compound, system, method, remark, effective CN of Ge, mean interatomic distance from Ge to its bonded neighbors [Å], effective CN of Zr, mean interatomic distance from Zr to its bonded neighbors [Å], effective CN of Ti, mean interatomic distance from Ti to its bonded neighbors [Å]
polar orthorhombic ZrO2 (space group Pca2_1) with 6.25% of the cations replaced by Ge and 6.25% by Ti, "stress-free, Zr28Ge2Ti2O64 SQS supercell, one configuration", r²SCAN+rVV10, the polar phase is strongly distorted, 5.0, 1.876, 6.3, 2.127, 5.2, 1.951